DFT results

crystal  space group  system  theory  result
VGeP  #129  -  DFT-r2SCAN  enthalpy of formation -0.32 eV/atom
Ti2Cu3Ag  #187  -  DFT-r2SCAN  near-Fermi-level density of states (DOS, window half-width ≈ 0.4 eV) 0.669 states/eV per atom; highest Γ-point phonon frequency of the simulation cell 250.0 1/cm; formation energy referenced to the P6/mmm phases of TiCu2 and TiAg2 38.88 meV per atom
ZrTaFeAl3  R3m  -  DFT-r2SCAN  frequency of the lowest Γ-point optical mode (negative values denote imaginary frequencies) 115.1 1/cm
AlB2-type zirconium diboride  -  -  WC  near-Fermi-level density of states (DOS, window half-width ≈ 0.4 eV) 0.105 states/eV per atom
HgZn2SSe2  #44  -  PET-OMat-S+D3(BJ) (machine-learned potential)  B0 60 GPa
MgAl2Se4  #121  -  DFT-PBEsol  GH 17.95 GPa; isotropic Young's modulus in the Voigt–Reuss–Hill (VRH) scheme 46.62 GPa; C11 59.43 GPa; C12 46.15 GPa; C13 24.73 GPa
Al5P4Sb  R3m  -  DFT (LDA)  average volume per atom 21.5 Å³ per atom
LaRu2GeAs  I4mm  -  DFT-r2SCAN  ρ × λ parallel to the c axis 10.06 10⁻¹⁶ Ω m²
SrPt2Au3  #191  -  DFT-r2SCAN  ρ × λ parallel to the c axis 14.16 10⁻¹⁶ Ω m²
Mg2SiGeSe6  R3  -  DFT-r2SCAN  calculated electronic band gap 0.63 eV
Y2ZrRh3  #164  -  PET-OMat-S (machine-learned potential)  GH 35.58 GPa; isotropic Young's modulus in the Voigt–Reuss–Hill (VRH) scheme 97.22 GPa; C11 174.6 GPa; C12 101.8 GPa; C13 94.72 GPa; C33 159.0 GPa
rock-salt ScN  Fm-3m  +4.5% uniaxial strain along [111], other dimensions held  DFT-PBEsol  frequency of the lowest Γ-point optical mode (negative values denote imaginary frequencies) 253.8 1/cm
W2OF8  #12  +2.4% (001) biaxial strain  DFT (LDA)  near-Fermi-level density of states (DOS, window half-width ≈ 0.4 eV) 0.492 states/eV per atom; strain energy 1.912 meV per atom; mean in-plane normal stress in the tension-positive convention 0.850 GPa
W2PtNi  #25  -  DFT-PBEsol  near-Fermi-level density of states (DOS, window half-width ≈ 0.2 eV) 0.693 states/eV per atom; ⟨vF⟩ 3.672 10⁵ m/s; GH 129.6 GPa; isotropic Young's modulus in the Voigt–Reuss–Hill (VRH) scheme 340.5 GPa; direction-averaged Drude plasma frequency 4.930 eV; direction-averaged ρλ 9.737 10⁻¹⁶ Ω m²
ScHfO  #129  -  DFT-r2SCAN  ab-plane electron-phonon resistivity at 300 K 82.14 μΩ-cm; phonon-limited resistivity along the c axis at 300 K 80.50 μΩ-cm; electron-phonon mass enhancement parameter λ 1.025; mean free path le of conduction electrons at 300 K 2.148 nm
MoCu3  #59  -  HISS  near-Fermi-level density of states (DOS, window half-width ≈ 0.2 eV) 0.405 states/eV per atom